Computed values

[ωB97M-V//ωB97X-D3(BJ)] gas-phase electron-impact dissociative ionization e + Co(CO)(NO)(N2) → Co(NO)(N2)⁺ + CO + 2e (remark: not checked against measurements; spin-contaminated): Eth (thermochemical, 0 K) = 8.17 eV
[ωB97M-V//ωB97X-D3(BJ)] the gas-phase dissociative electron attachment e⁻ + W(tBu)Cl5 → WCl5⁻ + tBu (remark: not checked against measurements; far from the other functionals): Eth (thermochemical, 0 K) = -3.12 eV
[B2GP-PLYP-D3(BJ)//ωB97X-D3(BJ)] gas-phase dissociative electron attachment e⁻ + TiF2(NMe2) → TiF(NMe2)⁻ + F (remark: not checked against measurements; spin-contaminated): Eth (thermochemical, 0 K) = 6.12 eV
[PBE0-D3(BJ)//ωB97X-D3(BJ)] gas-phase ion-pair dissociation e⁻ + CoCl3 → CoCl2⁺ + Cl⁻ + e⁻ (remark: not checked against measurements): Eth (thermochemical, 0 K) = 8.81 eV
[B2GP-PLYP-D3(BJ)//ωB97X-D3(BJ)] gas-phase dissociative ionization e⁻ + TiCl4(NMe3) → TiCl3(NMe3)⁺ + Cl + 2 e⁻ (remark: not checked against measurements): Eth (thermochemical, 0 K) = 9.96 eV
[B2GP-PLYP-D3(BJ)//ωB97X-D3(BJ)] the gas-phase dissociative electron attachment e⁻ + MoO2(OiPr) → MoO(OiPr) + O⁻ (remark: not checked against measurements): Eth (thermochemical, 0 K) = 5.21 eV
[r²SCAN-D4//ωB97X-D3(BJ)] e + CHF2O → F + HCOF+ + 2e (dissociative ionization, gas phase), parent molecule: difluoromethoxy radical (remark: not checked against measurements): Eth (thermochemical, 0 K) = 13.37 eV
[B2GP-PLYP-D3(BJ)//ωB97X-D3(BJ)] gas-phase dissociative ionization e⁻ + ZnEt(NHMe) → ZnEt⁺ + NHMe + 2 e⁻ (remark: not checked against measurements): Eth (thermochemical, 0 K) = 10.10 eV
[B2GP-PLYP-D3(BJ)//ωB97X-D3(BJ)] gas-phase dissociative ionization e⁻ + SnMe2(SiH3) → SnMe(SiH3) + CH3⁺ + 2 e⁻ (remark: not checked against measurements): Eth (thermochemical, 0 K) = 11.51 eV
[PBE0-D3(BJ)//ωB97X-D3(BJ)] dissociative attachment process e + SiFClI → I + SiFCl⁻ in the gas phase (remark: not checked against measurements): Eth (thermochemical, 0 K) = 0.62 eV
[r²SCAN-D4//ωB97X-D3(BJ)] gas-phase dissociative electron attachment e⁻ + Zr(NMe2)2(OH) → Zr(NMe2)(OH)⁻ + NMe2 (remark: not checked against measurements): Eth (thermochemical, 0 K) = 3.44 eV
[r²SCAN-D4//ωB97X-D3(BJ)] gas-phase ion-pair formation e⁻ + FeCp2 → FeCp⁺ + Cp⁻ + e⁻ (remark: not checked against measurements): Eth (thermochemical, 0 K) = 9.55 eV
[CCSD(T)//ωB97X-D3(BJ)] gas-phase EI fragmentation pathway FeCl2 + e⁻ → FeCl + Cl⁺ + 2e⁻ (remark: not checked against measurements; a ground state's spin is unsure): Eth (thermochemical, 0 K) = 17.58 eV
[r²SCAN-D4//ωB97X-D3(BJ)] gas-phase dissociative ionization e⁻ + iPrCpH → C8H11⁺ (SMILES C[C](C)C1=CC=CC1) + H + 2 e⁻, parent molecule: 1-isopropylcyclopentadiene: Eth (thermochemical, 0 K) = 9.28 eV
[ωB97M-V//ωB97X-D3(BJ)] gas-phase dissociative ionization e⁻ + TMDSO → (CH3)2SiHOSiH(CH2)CH3⁺ (rearranged) + H + 2 e⁻, parent molecule: 1,1,3,3-tetramethyldisiloxane (remark: not checked against measurements): Eth (thermochemical, 0 K) = 9.75 eV
[CCSD(T)//ωB97X-D3(BJ)] gas-phase ion-pair dissociation e⁻ + GeHI → GeI⁺ + H⁻ + e⁻ (remark: not checked against measurements): Eth (thermochemical, 0 K) = 9.21 eV